Calculated properties

Calculations on the reaction Ge-Ge + H2 → Ge-H + H-Ge of one molecule with one Ge-Ge bond in vitreous GeSe (transition state, at a typical 2.72 Å Ge–Ge bond, attacked Ge bonded to 2 Se and 1 Ge, leaving Ge to 2 Se and 2 Ge at 114°, 115° and 127° to the bond) with r²SCAN+rVV10 (remark: a learned potential made the glass) yield an imaginary normal-mode frequency with the remainder of the glass matrix immobilized of 361 cm⁻¹, a Ge–Ge distance between the attacked center and the leaving atom of 3.61 angstrom, a Ge–H distance (attacked atom to the molecule's attacking atom) of 1.82 angstrom, a H–H separation between the attacking and transferring atoms of the molecule of 1.05 angstrom and a d(Ge_leaving–H_transferred) of 1.69 angstrom.
Calculations on the reaction P-O + CH3OH → P-OCH3 + H-O of one molecule with one P-O bond in phosphosilicate glass with one P to eight Si (modelled as Si32P4O74) (at one 1.56 Å bond picked as typical, with the attacked P bonded to 4 O, and the leaving O to 1 P and 1 Si at an angle of 124° to the bond, at the transition state) with r²SCAN+rVV10 (remark: the glass is a bond-switching model; the highest of 2 saddles; the H passes by way of another atom; a higher saddle may lie on the way) yield an imaginary normal-mode frequency with the remainder of the glass matrix immobilized of 1205 cm⁻¹, a P(attacked)–O(leaving) distance of 1.57 angstrom, a P–O_mol distance at the attacked P of 1.97 angstrom, a distance of the transferred hydrogen atom from the molecule's oxygen atom of 1.17 angstrom and a d(O_leaving–H_transferred) of 2.71 angstrom.
With r²SCAN+rVV10, we obtain for the reaction Si-N + HBr → Si-Br + H-N of one molecule with one Si-N bond in Si$_{52}$N$_{56}$H$_{16}$ supercell representing Si-rich amorphous SiN:H with 13 at% H (at one 1.78 Å bond picked for a low transition state, with the attacked Si bonded to 3 N and 1 Si, and the leaving N to 3 Si at angles of 103° and 113° to the bond, at the transition state) (remark: the glass is a bond-switching model; the attacked bond doesn't fully break) an imaginary normal-mode frequency with the remainder of the glass matrix immobilized of 477 cm⁻¹, a Si(attacked)–N(leaving) distance of 1.83 angstrom, a Si–Br_mol distance at the attacked Si of 3.39 angstrom, a distance of the transferred hydrogen atom from the molecule's bromine atom of 1.61 angstrom and a d(N_leaving–H_transferred) of 1.47 angstrom.
Calculations on the reaction Zr-O + HBr → Zr-Br + H-O of one molecule with one Zr-O bond in vitreous ZrO$_2$ (at the top of the barrier, for one 1.96 Å bond picked for a low TS, first shell of attacked Zr: 6 O, of leaving O: 2 Zr, angle at that O: 146°) with r²SCAN+rVV10 (remark: a learned potential made the glass; other bonds change too) yield an imaginary normal-mode frequency with the remainder of the glass matrix immobilized of 403 cm⁻¹, a Zr(attacked)–O(leaving) distance of 2.13 angstrom, a Zr–Br_mol distance at the attacked Zr of 2.96 angstrom, a distance of the transferred hydrogen atom from the molecule's bromine atom of 1.48 angstrom and a d(O_leaving–H_transferred) of 1.64 angstrom.
With r²SCAN+rVV10, we obtain for the reaction Si-OH + H2S → Si-SH + H2O of one molecule with one Si-OH bond in amorphous SiO$_2$ with one OH group per six Si atoms (Si$_{36}$O$_{75}$H$_6$ model) (at one 1.61 Å bond picked for a low transition state, with the attacked Si bonded to 4 O, and the leaving O to 1 H and 1 Si at an angle of 119° to the bond, at the transition state) (remark: the glass is a bond-switching model; the highest of 2 saddles) an imaginary normal-mode frequency with the remainder of the glass matrix immobilized of 399 cm⁻¹, a Si(attacked)–O(leaving) distance of 1.78 angstrom, a Si–S_mol distance at the attacked Si of 2.46 angstrom, a distance of the transferred hydrogen atom from the molecule's sulfur atom of 1.82 angstrom and a d(O_leaving–H_transferred) of 1.09 angstrom.
Calculations on the reaction As-Se + NH3 → As-NH2 + H-Se of one molecule with one As-Se bond in vitreous As$_2$Se$_3$ (in the activated complex for reaction at As in 3-fold Se coordination, cleaving a typical 2.5 Å bond to Se that links 2 As at an angle of 88°) with r²SCAN+rVV10 (remark: a learned potential made the glass; the attacked bond doesn't fully break) yield an imaginary normal-mode frequency with the remainder of the glass matrix immobilized of 450 cm⁻¹, an As(attacked)–Se(leaving) distance of 3.10 angstrom, an As–N_mol distance at the attacked As of 1.89 angstrom, a distance of the transferred hydrogen atom from the molecule's nitrogen atom of 1.59 angstrom and a d(Se_leaving–H_transferred) of 1.60 angstrom.
With r²SCAN+rVV10, we obtain for the reaction Si-CH3 + CH3OH → Si-OCH3 + CH4 of one molecule with one Si-CH3 bond in hydrogenated amorphous SiC with 42 atomic percent hydrogen (simulated as Si$_{40}$C$_{44}$H$_{60}$) (at one 1.87 Å bond picked for a low transition state, with the attacked Si bonded to 1 H and 3 C, and the leaving C to 3 H and 1 Si at angles of 107°, 112° and 114° to the bond, at the transition state) (remark: the glass is a bond-switching model) an imaginary normal-mode frequency with the remainder of the glass matrix immobilized of 1032 cm⁻¹, a Si(attacked)–C(leaving) distance of 2.22 angstrom, a Si–O_mol distance at the attacked Si of 1.92 angstrom, a distance of the transferred hydrogen atom from the molecule's oxygen atom of 1.16 angstrom and a d(C_leaving–H_transferred) of 1.43 angstrom.
With r²SCAN+rVV10, we obtain for the reaction P=O + H2 → P(H)-OH of one molecule with one P=O bond in borophosphosilicate glass (Si$_{28}$B$_6$P$_4$O$_{75}$, B:P:Si = 3:2:14) (at one 1.45 Å bond picked for a low product, with the attacked P bonded to 4 O, and the double bond's O to 1 P, at the transition state) (remark: the glass is a bond-switching model; other bonds change too) an imaginary normal-mode frequency with the remainder of the glass matrix immobilized of 1506 cm⁻¹, a r(P···O), attacked P to double-bond O of 1.53 angstrom, a P–H distance (attacked atom to the molecule's attacking atom) of 1.69 angstrom, a H–H separation between the attacking and transferring atoms of the molecule of 1.02 angstrom and an O–H distance for the double-bonded O and the transferred H of 1.30 angstrom.
With r²SCAN+rVV10, we obtain for the reaction Al-O + H2 → Al-H + H-O of one molecule with one Al-O bond in amorphous Al2SiO5 (at one 1.74 Å bond picked as typical, with the attacked Al bonded to 4 O, and the leaving O to 3 Al at angles of 100° and 129° to the bond, at the transition state) (remark: a learned potential made the glass; other bonds change too; the attacked bond doesn't fully break; a higher saddle may lie on the way) an imaginary normal-mode frequency with the remainder of the glass matrix immobilized of 181 cm⁻¹, an Al(attacked)–O(leaving) distance of 1.92 angstrom, an Al–H distance (attacked atom to the molecule's attacking atom) of 1.73 angstrom, a H–H separation between the attacking and transferring atoms of the molecule of 1.26 angstrom and a d(O_leaving–H_transferred) of 1.07 angstrom.
With r²SCAN+rVV10, we obtain for the reaction Si-O + CH3OH → Si-OCH3 + H-O of one molecule with one Si-O bond in amorphous HfSiO4 (at one 1.59 Å bond picked for a low product, with the attacked Si bonded to 4 O, and the leaving O to 1 Si and 1 Hf at an angle of 103° to the bond, at the transition state) (remark: a learned potential made the glass; leaves out any barrier to the bond's final parting) an imaginary normal-mode frequency with the remainder of the glass matrix immobilized of 1010 cm⁻¹, a Si(attacked)–O(leaving) distance of 1.73 angstrom, a Si–O_mol distance at the attacked Si of 1.82 angstrom, a distance of the transferred hydrogen atom from the molecule's oxygen atom of 1.18 angstrom and a d(O_leaving–H_transferred) of 1.26 angstrom.
Calculations on the reaction Si-C + HCl → Si-Cl + H-C of one molecule with one Si-C bond in amorphous SiOCN with 11 at.% H (Si$_{40}$O$_{40}$N$_{18}$C$_{10}$H$_{14}$ model) (activated complex formed at one 1.88 Å bond taken as typical, where the attacked silicon bonds to 2 O and 2 C and the departing carbon to 2 H and 2 Si, making angles of 106°, 107° and 120° with the bond) with r²SCAN+rVV10 (remark: the glass is a bond-switching model) yield an imaginary normal-mode frequency with the remainder of the glass matrix immobilized of 626 cm⁻¹, a Si(attacked)–C(leaving) distance of 2.20 angstrom, a Si–Cl_mol distance at the attacked Si of 2.63 angstrom, a distance of the transferred hydrogen atom from the molecule's chlorine atom of 1.70 angstrom and a d(C_leaving–H_transferred) of 1.29 angstrom.
With r²SCAN+rVV10, we obtain for the reaction Sn-O + H2 → Sn-H + H-O of one molecule with one Sn-O bond in vitreous ZnSnO$_3$ (at one 1.96 Å bond picked for a low transition state, with the attacked Sn bonded to 5 O, and the leaving O to 2 Zn and 1 Sn at angles of 104° and 124° to the bond, at the transition state) (remark: a learned potential made the glass; reducing the cations instead may be far more favourable; the attacked bond doesn't fully break; a higher saddle may lie on the way) an imaginary normal-mode frequency with the remainder of the glass matrix immobilized of 582 cm⁻¹, a Sn(attacked)–O(leaving) distance of 2.05 angstrom, a Sn–H distance (attacked atom to the molecule's attacking atom) of 2.56 angstrom, a H–H separation between the attacking and transferring atoms of the molecule of 1.06 angstrom and a d(O_leaving–H_transferred) of 1.15 angstrom.